Relaxed structures from a DFT study of Ni on Si's site at the C core of the basal 90° Shockley partial in SiC (P63mc)

They can include metastable forms and reference structures, such as a clean host or a free molecule. Learned potentials proposed many of the starting structures, and made any amorphous part.

The defect in the dipole's cell (C448NiSi447), relaxed in r2SCAN:
896
Lattice="19.5304 -20.1947 -1.4829 17.7455 20.1947 1.5496 0 0 12.3107" pbc="T T T"
C 7.042 -2.921 -0.095
Si 5.349 -2.222 -0.086
C 19.105 -17.97 -0.039
Si 20.903 -17.345 -0.041
C 20.985 -15.451 -0.016
C 15.689 -15.425 -0.016
Si 17.463 -14.801 -0.012
Si 22.777 -14.826 -0.011
C 17.499 -12.908 0.011
C 22.815 -12.921 0.018
Si 15.735 -12.276 0.014
Si 21.041 -12.286 0.017
Si 26.389 -12.313 0.041
C 10.428 -10.417 0.03
C 15.734 -10.396 0.035
C 21.051 -10.39 0.038
C 26.399 -10.395 0.049
Si 13.961 -9.778 0.037
Si 19.271 -9.76 0.041
Si 24.619 -9.747 0.047
C 8.645 -7.954 0.014
C 31.814 -5.316 0.026
Si 6.956 -4.817 0.001
Si 28.179 -4.575 0.035
C 33.739 -2.811 -0.009
C 28.17 -2.601 0.001
Si 31.97 -2.15 -0.024
C 13.938 -7.899 0.058
C 19.248 -7.863 0.062
C 24.615 -7.83 0.064
C 29.974 -7.823 0.05
Si 10.412 -7.348 0.051
Si 15.693 -7.258 0.065
Si 21.02 -7.23 0.067
Si 26.399 -7.176 0.065
C 10.394 -5.492 0.083
C 15.639 -5.375 0.091
C 20.966 -5.339 0.089
C 26.383 -5.255 0.08
Si 12.123 -4.814 0.097
Si 17.387 -4.727 0.094
Si 22.735 -4.693 0.096
C 12.041 -2.934 0.148
C 17.27 -2.835 0.117
C 22.618 -2.799 0.126
Si 15.473 -2.219 0.128
Si 20.79 -2.187 0.121
Si 26.224 -2.075 0.132
C 20.574 -0.304 0.14
Si 18.768 0.322 0.13
Si 10.256 -2.392 0.174
C 15.253 -0.333 0.152
Si 13.427 0.28 0.194
Si 24.046 0.368 0.196
C 25.841 -0.221 0.301
C 9.915 -0.554 0.408
C 8.399 -0.542 0.924
C 29.622 -0.195 1.302
C 2.937 -0.318 1.404
Si 4.763 0.297 1.355
Si 31.413 0.386 1.423
C 4.941 2.185 1.421
Si 6.78 2.767 1.421
Si 18.246 -17.333 1.502
C 23.658 -15.472 1.524
C 18.329 -15.441 1.523
Si 14.833 -14.777 1.527
Si 20.11 -14.812 1.527
C 14.856 -12.894 1.549
Si 7.763 -7.361 1.547
C 7.768 -5.51 1.543
C 4.446 -2.878 1.451
C 31 -2.759 1.528
Si 2.723 -2.215 1.454
Ni 7.783 -2.236 1.535
Si 34.673 -2.185 1.523
Si 29.21 -2.051 1.499
C 34.883 -0.291 1.486
Si 36.686 0.333 1.496
C 31.587 2.274 1.497
Si 33.361 2.882 1.509
Si 28.167 3.019 1.525
C 6.822 4.676 1.485
C 28.179 4.867 1.542
Si 29.948 5.45 1.539
C 8.636 7.221 1.55
C 12.207 9.78 1.549
Si 10.43 10.44 1.541
C 15.802 12.311 1.53
C 21.105 12.287 1.538
Si 17.587 12.932 1.529
Si 22.879 12.894 1.543
Si 12.243 12.976 1.527
C 17.649 14.825 1.507
C 22.924 14.778 1.521
Si 14.101 15.486 1.502
Si 19.441 15.452 1.504
C 19.562 17.351 1.472
Si 17.817 17.996 1.469
C 20.151 -12.913 1.551
C 25.488 -12.945 1.571
Si 13.091 -12.272 1.553
Si 18.382 -12.283 1.554
Si 23.712 -12.294 1.562
C 13.086 -10.405 1.571
C 18.387 -10.394 1.575
C 23.725 -10.389 1.581
Si 11.311 -9.806 1.571
Si 16.612 -9.764 1.578
Si 21.941 -9.754 1.582
Si 27.291 -9.746 1.591
C 11.297 -7.943 1.585
C 16.586 -7.875 1.6
C 21.927 -7.85 1.602
C 27.296 -7.817 1.6
Si 13.049 -7.297 1.599
Si 18.349 -7.242 1.604
Si 23.706 -7.209 1.606
Si 29.08 -7.169 1.588
C 13.011 -5.423 1.626
C 18.291 -5.355 1.627
C 23.664 -5.31 1.628
C 29.093 -5.235 1.576
Si 9.508 -4.908 1.631
Si 14.744 -4.752 1.633
Si 20.05 -4.714 1.633
Si 30.926 -4.659 1.562
Si 25.444 -4.645 1.631
C 10.512 2.085 1.635
C 15.938 2.202 1.648
C 21.248 2.228 1.647
C 26.431 2.388 1.639
Si 12.305 2.771 1.64
Si 17.701 2.837 1.64
Si 22.987 2.875 1.647
C 12.238 4.674 1.599
C 17.615 4.726 1.611
C 22.921 4.759 1.612
Si 8.628 5.289 1.553
Si 14.021 5.333 1.601
Si 19.379 5.364 1.608
Si 24.663 5.429 1.598
C 13.992 7.241 1.577
C 19.339 7.257 1.585
C 24.643 7.298 1.581
C 29.954 7.319 1.561
Si 12.205 7.866 1.567
Si 17.559 7.88 1.579
Si 22.869 7.892 1.582
Si 28.179 7.92 1.566
C 17.551 9.771 1.558
C 22.856 9.764 1.566
Si 15.778 10.408 1.551
Si 21.091 10.398 1.559
Si 26.396 10.378 1.571
C 9.491 -3.063 1.712
C 14.637 -2.859 1.663
C 19.93 -2.821 1.656
C 25.35 -2.746 1.669
Si 12.848 -2.261 1.681
Si 18.121 -2.201 1.657
Si 23.485 -2.157 1.669
C 17.918 -0.316 1.67
C 23.218 -0.28 1.722
Si 16.105 0.309 1.682
Si 21.417 0.337 1.683
C 12.573 -0.377 1.76
Si 10.708 0.185 1.877
Si 26.624 0.543 1.883
Si 7.491 0.164 2.718
Si 28.834 0.547 2.806
C 5.628 -0.381 2.855
C 7.693 2.083 2.939
C 19.105 -17.97 3.038
Si 20.902 -17.346 3.036
Si 5.369 -2.287 2.97
C 32.239 -0.263 2.976
Si 2.077 0.32 2.952
Si 34.038 0.349 3.019
C 2.243 2.212 2.975
C 34.207 2.239 3.045
C 29.009 2.393 3.042
Si 4.057 2.826 2.967
Si 30.768 2.942 3.043
Si 5.931 5.332 3.025
C 14.978 14.841 3.045
C 20.294 14.807 3.048
Si 22.078 15.42 3.049
Si 16.782 15.465 3.041
C 16.899 17.363 3.013
C 20.984 -15.451 3.061
C 15.689 -15.425 3.061
Si 17.463 -14.801 3.066
Si 22.776 -14.827 3.066
C 17.499 -12.908 3.089
C 22.814 -12.921 3.095
Si 15.736 -12.276 3.092
Si 21.041 -12.286 3.095
Si 26.389 -12.313 3.117
C 10.429 -10.418 3.107
C 15.735 -10.396 3.112
C 21.051 -10.39 3.116
C 26.399 -10.395 3.126
Si 13.961 -9.779 3.114
Si 19.271 -9.76 3.118
Si 24.619 -9.747 3.124
C 8.646 -7.96 3.093
C 13.938 -7.9 3.134
C 19.248 -7.863 3.14
C 24.615 -7.83 3.141
C 29.974 -7.824 3.128
Si 10.415 -7.359 3.124
Si 15.693 -7.258 3.141
Si 21.02 -7.23 3.144
Si 26.399 -7.176 3.142
C 31.814 -5.316 3.104
Si 6.936 -4.895 3.086
Si 28.179 -4.575 3.113
C 7.017 -3.086 3.081
C 33.738 -2.811 3.069
C 28.17 -2.601 3.078
Si 31.97 -2.15 3.053
Si 9.548 2.688 3.125
C 9.528 4.624 3.109
C 14.936 4.71 3.147
C 25.546 4.83 3.138
C 30.813 4.816 3.072
Si 11.321 5.297 3.128
Si 16.71 5.353 3.144
Si 22.03 5.38 3.147
Si 27.301 5.465 3.092
C 11.311 7.221 3.107
C 16.672 7.252 3.121
C 21.996 7.265 3.124
C 27.295 7.324 3.103
Si 9.531 7.867 3.09
Si 14.885 7.873 3.114
Si 20.22 7.882 3.12
Si 25.519 7.909 3.116
C 9.537 9.79 3.08
C 14.883 9.773 3.093
C 20.208 9.766 3.1
C 25.51 9.769 3.111
Si 13.106 10.418 3.085
Si 18.439 10.403 3.093
Si 23.737 10.381 3.103
C 13.128 12.33 3.069
C 18.459 12.299 3.071
C 23.737 12.252 3.086
Si 14.922 12.945 3.065
Si 20.237 12.918 3.072
C 10.404 -5.509 3.152
C 15.639 -5.374 3.166
C 20.965 -5.339 3.166
C 26.383 -5.255 3.158
Si 12.128 -4.82 3.168
Si 17.387 -4.727 3.17
Si 22.735 -4.693 3.173
C 12.06 -2.934 3.208
C 17.27 -2.835 3.193
C 22.618 -2.799 3.204
Si 15.473 -2.219 3.202
Si 20.79 -2.187 3.198
Si 26.224 -2.075 3.21
C 15.251 -0.333 3.228
C 20.574 -0.304 3.217
Si 18.768 0.322 3.207
C 13.245 2.171 3.193
C 18.605 2.215 3.183
C 23.867 2.259 3.192
Si 15.019 2.818 3.181
Si 20.356 2.85 3.181
Si 25.57 2.968 3.176
C 20.275 4.736 3.152
Si 10.289 -2.398 3.261
Si 13.424 0.279 3.272
Si 24.046 0.368 3.274
C 25.841 -0.221 3.379
C 9.882 -0.568 3.526
C 8.303 -0.579 4.163
C 29.622 -0.195 4.38
Si 4.764 0.281 4.431
C 4.443 -2.884 4.528
Si 7.886 -2.424 4.542
Si 2.721 -2.217 4.525
C 2.936 -0.321 4.481
Si 31.413 0.385 4.501
C 4.942 2.175 4.493
Si 6.781 2.756 4.497
C 19.559 17.348 4.547
Si 17.815 17.995 4.546
C 18.011 19.891 4.516
Si 18.246 -17.333 4.58
C 23.658 -15.473 4.598
C 18.329 -15.441 4.601
Si 14.833 -14.777 4.604
Si 20.11 -14.812 4.604
C 14.857 -12.894 4.627
C 20.151 -12.913 4.629
C 25.488 -12.945 4.647
Si 13.091 -12.273 4.63
Si 18.382 -12.282 4.631
Si 23.712 -12.294 4.639
C 13.087 -10.406 4.649
Si 11.312 -9.808 4.649
Si 7.771 -7.371 4.635
C 7.788 -5.529 4.631
Si 30.926 -4.659 4.64
C 31.001 -2.759 4.606
Si 34.673 -2.186 4.601
Si 29.21 -2.051 4.577
C 34.883 -0.292 4.563
Si 36.686 0.333 4.573
C 31.587 2.274 4.574
Si 33.361 2.881 4.587
Si 28.167 3.019 4.603
C 6.822 4.67 4.558
C 28.179 4.867 4.62
Si 8.627 5.286 4.63
Si 29.949 5.45 4.617
C 8.636 7.219 4.627
C 29.954 7.319 4.638
Si 12.205 7.865 4.644
Si 28.18 7.919 4.643
C 12.207 9.779 4.626
C 17.551 9.77 4.636
C 22.856 9.761 4.645
Si 10.43 10.44 4.619
Si 15.777 10.408 4.628
Si 21.087 10.392 4.637
Si 26.397 10.374 4.65
C 15.801 12.31 4.608
C 21.096 12.275 4.616
Si 17.586 12.931 4.606
Si 22.868 12.874 4.62
Si 12.243 12.976 4.605
C 22.902 14.742 4.599
C 17.647 14.824 4.584
Si 14.101 15.485 4.58
Si 19.439 15.45 4.581
C 18.387 -10.394 4.653
C 23.725 -10.388 4.658
Si 16.612 -9.764 4.655
Si 21.941 -9.754 4.659
Si 27.291 -9.745 4.668
C 11.299 -7.946 4.663
C 16.585 -7.875 4.677
C 21.927 -7.85 4.68
C 27.296 -7.817 4.677
Si 13.05 -7.298 4.676
Si 18.349 -7.242 4.682
Si 23.705 -7.209 4.684
Si 29.08 -7.169 4.666
C 13.013 -5.423 4.702
C 18.291 -5.355 4.705
C 23.663 -5.31 4.705
C 29.093 -5.235 4.653
Si 9.54 -4.927 4.698
Si 14.746 -4.752 4.709
Si 20.05 -4.714 4.71
Si 25.444 -4.645 4.708
C 14.641 -2.859 4.737
C 19.93 -2.821 4.734
C 25.35 -2.746 4.746
Si 18.12 -2.202 4.733
Si 23.484 -2.157 4.747
C 17.917 -0.316 4.747
C 10.511 2.087 4.715
C 15.937 2.202 4.725
C 21.248 2.228 4.725
C 26.431 2.388 4.717
Si 12.304 2.771 4.719
Si 17.701 2.837 4.717
Si 22.987 2.875 4.724
C 12.237 4.673 4.677
C 17.615 4.726 4.689
C 22.921 4.759 4.69
Si 14.021 5.332 4.679
Si 19.379 5.364 4.686
Si 24.664 5.428 4.676
C 13.992 7.24 4.655
C 19.34 7.257 4.663
C 24.643 7.298 4.659
Si 17.559 7.879 4.657
Si 22.869 7.891 4.66
C 9.56 -3.095 4.773
Si 12.855 -2.26 4.76
C 12.571 -0.377 4.837
C 23.218 -0.28 4.799
Si 16.104 0.309 4.758
Si 21.417 0.337 4.76
Si 10.701 0.189 4.962
Si 26.623 0.543 4.961
Si 7.489 0.2 5.806
C 5.621 -0.366 5.944
Si 28.833 0.547 5.883
Si 2.076 0.32 6.029
C 7.686 2.102 6.028
Si 4.058 2.824 6.042
C 19.105 -17.97 6.115
Si 20.903 -17.346 6.113
C 20.984 -15.451 6.138
C 15.69 -15.425 6.139
Si 17.463 -14.802 6.144
Si 22.776 -14.826 6.142
Si 6.937 -4.864 6.139
C 7.012 -2.99 6.099
C 33.739 -2.811 6.147
Si 5.338 -2.262 6.055
Si 31.97 -2.15 6.131
C 32.239 -0.263 6.053
Si 34.038 0.349 6.097
C 2.243 2.212 6.051
C 34.207 2.239 6.123
C 29.009 2.393 6.12
Si 30.768 2.942 6.121
C 30.813 4.815 6.15
Si 5.931 5.332 6.099
C 13.128 12.33 6.146
C 18.458 12.298 6.15
Si 14.922 12.945 6.143
Si 20.235 12.915 6.15
C 14.978 14.841 6.122
C 20.29 14.804 6.127
Si 22.074 15.413 6.125
Si 16.781 15.465 6.119
C 16.899 17.363 6.091
C 17.499 -12.908 6.167
C 22.814 -12.92 6.171
Si 15.736 -12.276 6.17
Si 21.041 -12.286 6.172
Si 26.389 -12.312 6.194
C 10.43 -10.42 6.186
C 15.735 -10.396 6.19
C 21.051 -10.39 6.194
C 26.399 -10.394 6.203
Si 13.961 -9.779 6.192
Si 19.271 -9.759 6.196
Si 24.619 -9.746 6.202
C 8.651 -7.965 6.178
C 13.938 -7.9 6.212
C 19.248 -7.863 6.217
C 24.615 -7.829 6.219
C 29.974 -7.823 6.205
Si 10.419 -7.361 6.205
Si 15.693 -7.258 6.219
Si 21.02 -7.23 6.222
Si 26.399 -7.176 6.22
C 10.413 -5.512 6.233
C 15.64 -5.374 6.244
C 20.965 -5.339 6.244
C 26.383 -5.255 6.235
C 31.814 -5.316 6.182
Si 12.137 -4.82 6.248
Si 17.388 -4.727 6.248
Si 28.18 -4.575 6.191
C 28.17 -2.601 6.156
Si 9.545 2.694 6.205
C 9.528 4.627 6.188
C 14.936 4.71 6.224
C 20.275 4.736 6.23
C 25.546 4.83 6.216
Si 11.321 5.298 6.206
Si 16.71 5.353 6.222
Si 22.03 5.379 6.225
Si 27.301 5.464 6.17
C 11.311 7.221 6.185
C 16.672 7.252 6.199
C 21.996 7.265 6.203
C 27.295 7.324 6.181
Si 9.531 7.867 6.167
Si 14.885 7.873 6.191
Si 20.22 7.881 6.199
Si 25.52 7.909 6.195
C 9.537 9.79 6.157
C 14.883 9.773 6.17
C 20.207 9.764 6.18
C 25.511 9.768 6.191
Si 13.106 10.418 6.163
Si 18.439 10.402 6.172
Si 23.737 10.379 6.183
C 23.739 12.249 6.165
Si 22.735 -4.693 6.251
C 12.084 -2.934 6.294
C 17.271 -2.835 6.271
C 22.617 -2.799 6.281
Si 10.323 -2.407 6.325
Si 15.475 -2.219 6.28
Si 20.789 -2.188 6.276
Si 26.224 -2.076 6.288
C 15.252 -0.334 6.306
C 20.574 -0.304 6.295
Si 13.426 0.279 6.349
Si 18.768 0.322 6.284
C 13.245 2.171 6.271
C 18.604 2.214 6.26
C 23.867 2.258 6.269
Si 15.019 2.818 6.259
Si 20.356 2.85 6.258
Si 25.57 2.968 6.254
Si 24.046 0.368 6.352
C 25.841 -0.221 6.457
C 9.898 -0.57 6.597
C 8.312 -0.557 7.236
C 29.622 -0.195 7.457
Si 4.759 0.293 7.509
C 4.437 -2.876 7.607
Si 7.893 -2.39 7.604
Si 2.716 -2.214 7.605
C 2.933 -0.318 7.56
C 34.883 -0.292 7.641
Si 31.413 0.386 7.578
C 4.939 2.185 7.572
Si 6.778 2.773 7.575
C 6.82 4.681 7.637
C 19.559 17.348 7.624
Si 17.815 17.995 7.623
C 18.01 19.891 7.594
Si 18.246 -17.333 7.657
C 23.657 -15.468 7.676
C 18.329 -15.441 7.679
Si 14.833 -14.777 7.682
Si 20.111 -14.812 7.682
C 14.857 -12.894 7.705
C 20.151 -12.912 7.707
C 25.488 -12.94 7.725
Si 13.091 -12.272 7.708
Si 18.382 -12.282 7.709
Si 23.711 -12.293 7.717
C 13.087 -10.406 7.727
C 18.387 -10.393 7.731
C 23.724 -10.387 7.736
Si 11.312 -9.807 7.728
Si 16.611 -9.764 7.733
Si 21.941 -9.753 7.737
Si 27.291 -9.745 7.746
C 11.301 -7.946 7.744
Si 7.768 -7.354 7.706
Si 29.08 -7.169 7.743
C 7.782 -5.498 7.694
C 29.093 -5.235 7.731
Si 30.926 -4.659 7.718
C 31.001 -2.759 7.684
Si 34.674 -2.185 7.679
Si 29.21 -2.051 7.655
Si 36.687 0.333 7.651
C 31.588 2.274 7.652
Si 33.361 2.881 7.664
Si 28.167 3.019 7.681
C 28.179 4.867 7.698
Si 8.627 5.29 7.707
Si 29.949 5.449 7.695
C 8.636 7.222 7.705
C 13.993 7.241 7.733
C 19.339 7.256 7.741
C 24.643 7.298 7.737
C 29.955 7.318 7.716
Si 12.205 7.866 7.722
Si 17.559 7.879 7.735
Si 22.869 7.891 7.739
Si 28.181 7.918 7.721
C 12.207 9.78 7.704
C 17.551 9.77 7.714
C 22.856 9.762 7.724
Si 10.43 10.44 7.696
Si 15.777 10.408 7.706
Si 21.089 10.394 7.715
Si 26.398 10.372 7.731
C 15.801 12.31 7.686
C 21.1 12.28 7.693
Si 17.586 12.931 7.684
Si 22.872 12.882 7.697
Si 12.243 12.976 7.682
C 17.646 14.824 7.662
C 22.909 14.757 7.676
Si 14.102 15.485 7.658
Si 19.438 15.45 7.659
C 16.585 -7.874 7.755
C 21.926 -7.85 7.757
C 27.296 -7.817 7.755
Si 13.051 -7.298 7.755
Si 18.349 -7.242 7.76
Si 23.705 -7.209 7.762
C 13.017 -5.424 7.783
C 18.29 -5.354 7.783
C 23.663 -5.31 7.783
Si 9.542 -4.916 7.77
Si 14.749 -4.752 7.789
Si 20.05 -4.714 7.788
Si 25.444 -4.645 7.786
C 9.56 -3.085 7.832
C 14.649 -2.859 7.82
C 19.929 -2.821 7.812
C 25.35 -2.746 7.824
Si 12.867 -2.259 7.841
Si 18.119 -2.202 7.813
Si 23.484 -2.157 7.825
C 17.918 -0.317 7.825
Si 16.105 0.308 7.836
Si 21.417 0.337 7.838
C 10.512 2.089 7.792
C 15.938 2.201 7.803
C 21.248 2.228 7.802
C 26.431 2.388 7.795
Si 12.305 2.771 7.796
Si 17.701 2.837 7.795
Si 22.987 2.875 7.802
C 12.238 4.674 7.755
C 17.615 4.725 7.766
C 22.921 4.759 7.768
Si 14.022 5.333 7.756
Si 19.379 5.364 7.764
Si 24.664 5.429 7.754
C 12.578 -0.376 7.915
C 23.217 -0.28 7.877
Si 10.709 0.19 8.035
Si 26.624 0.543 8.039
Si 7.492 0.22 8.867
C 5.622 -0.354 9.02
Si 28.834 0.547 8.961
C 7.013 -2.973 9.149
Si 5.339 -2.249 9.129
C 32.24 -0.263 9.131
Si 2.075 0.321 9.107
C 7.685 2.117 9.102
C 2.242 2.214 9.129
Si 4.056 2.831 9.119
C 19.105 -17.97 9.194
Si 20.903 -17.345 9.191
C 20.985 -15.45 9.216
C 15.69 -15.425 9.217
Si 17.463 -14.801 9.221
Si 22.777 -14.825 9.221
C 17.499 -12.908 9.244
Si 15.736 -12.276 9.247
Si 6.937 -4.847 9.215
C 33.739 -2.811 9.224
C 28.17 -2.601 9.234
Si 31.97 -2.15 9.209
Si 34.038 0.349 9.175
C 34.207 2.239 9.201
C 29.009 2.393 9.198
Si 30.768 2.943 9.199
C 30.813 4.816 9.228
Si 5.929 5.34 9.177
Si 27.301 5.465 9.248
Si 9.531 7.869 9.245
C 9.537 9.791 9.235
C 14.883 9.773 9.248
Si 13.106 10.418 9.241
Si 18.439 10.403 9.249
C 13.128 12.33 9.224
C 18.459 12.299 9.227
C 23.74 12.257 9.242
Si 14.922 12.945 9.221
Si 20.236 12.917 9.227
C 14.978 14.842 9.201
C 20.291 14.807 9.204
Si 22.072 15.42 9.203
Si 16.782 15.465 9.197
C 16.901 17.363 9.17
C 22.815 -12.92 9.25
Si 21.041 -12.286 9.25
Si 26.389 -12.312 9.273
C 10.428 -10.415 9.264
C 15.735 -10.396 9.268
C 21.051 -10.39 9.271
C 26.399 -10.394 9.281
Si 13.961 -9.778 9.271
Si 19.271 -9.759 9.274
Si 24.618 -9.746 9.28
C 8.646 -7.95 9.252
C 13.938 -7.899 9.292
C 19.248 -7.863 9.295
C 24.615 -7.829 9.297
C 29.974 -7.823 9.283
Si 10.417 -7.353 9.282
Si 15.693 -7.258 9.298
Si 21.02 -7.23 9.3
Si 26.399 -7.176 9.298
C 10.409 -5.504 9.309
C 15.639 -5.374 9.325
C 20.965 -5.339 9.322
C 26.383 -5.255 9.313
C 31.814 -5.316 9.259
Si 12.135 -4.818 9.326
Si 17.387 -4.727 9.328
Si 22.735 -4.693 9.329
Si 28.179 -4.575 9.268
C 13.247 2.171 9.349
C 18.605 2.214 9.338
C 23.867 2.259 9.347
Si 9.547 2.699 9.281
Si 15.02 2.819 9.336
Si 20.356 2.85 9.336
Si 25.57 2.969 9.332
C 9.529 4.631 9.265
C 14.936 4.711 9.302
C 20.275 4.736 9.308
C 25.546 4.83 9.294
Si 11.322 5.3 9.283
Si 16.71 5.354 9.3
Si 22.03 5.38 9.303
C 11.311 7.223 9.262
C 16.672 7.252 9.277
C 21.996 7.265 9.281
C 27.295 7.325 9.259
Si 14.886 7.874 9.269
Si 20.22 7.882 9.277
Si 25.519 7.909 9.273
C 20.208 9.766 9.257
C 25.51 9.769 9.27
Si 23.738 10.384 9.26
C 12.082 -2.933 9.37
C 17.271 -2.835 9.352
C 22.617 -2.799 9.359
Si 10.322 -2.4 9.393
Si 15.474 -2.219 9.363
Si 20.789 -2.188 9.354
Si 26.224 -2.076 9.366
C 15.256 -0.334 9.384
C 20.574 -0.304 9.373
Si 13.431 0.278 9.426
Si 18.768 0.322 9.363
Si 24.046 0.368 9.43
C 25.841 -0.221 9.535
C 9.905 -0.561 9.665
C 8.326 -0.537 10.282
C 29.623 -0.195 10.535
C 2.935 -0.316 10.638
Si 4.759 0.303 10.584
C 4.939 2.193 10.649
Si 6.775 2.786 10.647
Si 18.246 -17.333 10.735
C 4.456 -2.869 10.691
Si 7.891 -2.356 10.664
Si 2.723 -2.211 10.689
Si 29.21 -2.051 10.732
C 34.883 -0.291 10.719
Si 36.686 0.333 10.729
Si 31.413 0.386 10.656
C 31.588 2.274 10.73
Si 33.361 2.881 10.742
C 6.819 4.689 10.713
C 17.648 14.825 10.741
Si 14.102 15.486 10.736
Si 19.441 15.452 10.738
C 19.563 17.35 10.706
Si 17.817 17.995 10.704
C 18.01 19.892 10.672
C 23.658 -15.469 10.757
C 18.329 -15.441 10.756
Si 14.833 -14.777 10.76
Si 20.111 -14.812 10.76
C 14.856 -12.894 10.783
C 20.151 -12.913 10.784
C 25.489 -12.943 10.804
Si 13.09 -12.271 10.786
Si 18.382 -12.282 10.787
Si 23.712 -12.294 10.795
C 13.086 -10.404 10.805
C 18.387 -10.394 10.808
C 23.725 -10.388 10.814
Si 11.31 -9.804 10.806
Si 16.612 -9.764 10.811
Si 21.941 -9.754 10.815
Si 27.291 -9.745 10.824
C 11.297 -7.94 10.823
C 16.586 -7.875 10.833
C 21.926 -7.85 10.835
C 27.296 -7.817 10.833
Si 7.765 -7.342 10.784
Si 13.049 -7.295 10.834
Si 18.349 -7.242 10.838
Si 23.705 -7.209 10.839
Si 29.08 -7.169 10.821
C 7.777 -5.482 10.774
C 29.093 -5.235 10.809
Si 9.536 -4.904 10.847
Si 30.926 -4.659 10.795
C 31.001 -2.758 10.761
Si 34.673 -2.185 10.757
Si 28.167 3.019 10.759
C 12.239 4.676 10.832
C 17.615 4.726 10.844
C 22.921 4.759 10.846
C 28.179 4.867 10.775
Si 8.628 5.293 10.785
Si 14.022 5.334 10.834
Si 19.379 5.364 10.842
Si 24.663 5.429 10.832
Si 29.948 5.45 10.772
C 8.637 7.224 10.783
C 13.993 7.241 10.81
C 19.34 7.257 10.819
C 24.642 7.298 10.815
C 29.954 7.32 10.794
Si 12.205 7.867 10.8
Si 17.559 7.88 10.813
Si 22.869 7.893 10.816
Si 28.179 7.921 10.799
C 12.207 9.78 10.782
C 17.551 9.771 10.792
C 22.856 9.765 10.801
Si 10.43 10.441 10.774
Si 15.778 10.408 10.784
Si 21.09 10.397 10.793
Si 26.396 10.381 10.807
C 15.802 12.311 10.763
C 21.101 12.284 10.771
Si 17.587 12.932 10.762
Si 22.873 12.889 10.775
Si 12.243 12.976 10.76
C 22.911 14.766 10.752
C 13.01 -5.422 10.864
C 18.291 -5.355 10.861
C 23.663 -5.31 10.861
Si 14.744 -4.752 10.869
Si 20.05 -4.714 10.866
Si 25.444 -4.645 10.864
C 9.549 -3.071 10.901
C 14.637 -2.859 10.902
C 19.93 -2.821 10.89
C 25.35 -2.746 10.902
Si 12.848 -2.262 10.926
Si 18.121 -2.202 10.891
Si 23.484 -2.157 10.902
C 17.918 -0.316 10.903
Si 16.105 0.309 10.915
Si 21.417 0.337 10.916
C 10.514 2.092 10.866
C 15.938 2.202 10.881
C 21.248 2.228 10.88
C 26.431 2.388 10.872
Si 12.306 2.774 10.873
Si 17.701 2.837 10.873
Si 22.987 2.875 10.88
C 12.584 -0.377 10.99
C 23.218 -0.28 10.955
Si 10.726 0.192 11.103
Si 26.624 0.543 11.116
Si 7.493 0.249 11.902
Si 28.834 0.547 12.039
C 5.624 -0.334 12.095
C 32.239 -0.263 12.209
Si 2.076 0.322 12.187
C 7.685 2.134 12.173
C 2.243 2.214 12.208
Si 4.057 2.829 12.2
C 16.9 17.364 12.247
Si 34.038 0.349 12.252
C 34.207 2.239 12.278
C 29.009 2.393 12.275
Si 30.768 2.943 12.277
C 9.53 4.632 12.342
C 30.813 4.816 12.305
Si 5.931 5.336 12.258
Si 27.3 5.465 12.325
C 11.312 7.223 12.34
C 27.294 7.325 12.336
Si 9.531 7.868 12.323
Si 14.886 7.874 12.347
Si 25.519 7.911 12.35
C 9.537 9.791 12.313
C 14.883 9.773 12.326
C 20.208 9.768 12.335
C 25.51 9.771 12.345
Si 13.106 10.418 12.318
Si 18.44 10.404 12.327
Si 23.738 10.387 12.337
C 13.128 12.33 12.302
C 18.461 12.301 12.305
C 23.74 12.261 12.319
Si 14.922 12.945 12.298
Si 20.238 12.92 12.305
C 14.979 14.842 12.278
C 20.297 14.81 12.283
Si 22.081 15.427 12.284
Si 16.782 15.466 12.275
C 13.246 2.172 12.426
C 18.605 2.215 12.416
C 23.867 2.259 12.425
Si 9.549 2.701 12.356
Si 15.02 2.819 12.414
Si 20.357 2.85 12.414
Si 25.57 2.969 12.409
C 14.936 4.711 12.38
C 20.275 4.736 12.385
C 25.546 4.83 12.371
Si 11.323 5.301 12.361
Si 16.71 5.354 12.378
Si 22.03 5.38 12.38
C 16.672 7.252 12.354
C 21.995 7.266 12.358
Si 20.22 7.883 12.354
C 18.011 19.892 13.75
